[PBEsol+D3] Al4PAsSb2 [R3m]: calculated largest Eg near the Fermi energy = 0.373 eV, calculated HOMO-LUMO energy gap ΔEHL = 0.373 eV
[PBEsol] YLuF6 [P2/m], neutral Y vacancy defect (v(Y)), 32-atom cell (remark: doubtful: the moment doesn't fit the electron count, so bands are partly filled on this k-mesh): calculated largest Eg near the Fermi energy = 5.463 eV, calculated HOMO-LUMO energy gap ΔEHL = 0.000 eV
[vdW-DF-cx] ordered GaSe0.625S0.375 [P1]: calculated largest Eg near the Fermi energy = 1.099 eV, calculated HOMO-LUMO energy gap ΔEHL = 1.099 eV
[PBE0] AgCdVO4 [Pnma], Cu dopant on an Ag site (Cu(Ag)), 1 in 4: calculated largest Eg near the Fermi energy = 3.166 eV, calculated HOMO-LUMO energy gap ΔEHL = 3.166 eV